First-principles data

Al8N4As3P in Cm; GGA-PBEsol; DOS within ~0.4 eV of E_F: 0.130 states/eV per atom; mixing energy relative to Al₂NP and Al₂NAs in the Pmn21 structure: 3.162 meV/atom
NaSO₄ in No. 2, (001) face, slab thickness = 5.8 Å; r2SCAN+D3(BJ); theoretical energy gap: 4.63 eV